compound	space group	method	remark	enthalpy of mixing ΔH$_{mix}$ from the I41/amd end members NaLuO$_2$ and NaLuS$_2$ [meV atom⁻¹]
Lu$_2$Na$_2$SO$_3$	C2	r2SCAN meta-GGA	doubtful: the cell's symmetry or starting geometry may have kept it from a lower structure	172.5
LuNaSO	Fdd2	r2SCAN meta-GGA	doubtful: the cell's symmetry or starting geometry may have kept it from a lower structure	204.5